Ca2NAt [P63/mmc] / HSE06 / theoretical VBM–CBM gap: 2.5 eV
FeNiPt2 [I4/mmm] / r2SCAN / bare intraband plasma frequency ħω_p: 6.11 eV / unscreened plasma energy (minimum over polarisation directions): 6.05 eV / first (lowest) plasmon energy: 23.04 eV / LSPR quality factor −ε′/ε″ (λ = 633 nm): 0.09 / total solar absorptance of an opaque surface: 34 % / luminous transmittance of a 10 nm thick film: 13 %
Ca3Mn2O7 [Cmcm] / r²SCAN+U / valence-band separation Ev1 − Ev2 within the VBM spin channel: 0.00 eV
LaVS3 [Pnma] / r2SCAN / electron m* (∥ c): 1.6 m₀ / me* along a: 1.9 m₀ / electron mass parallel to the b-axis: 2.7 m₀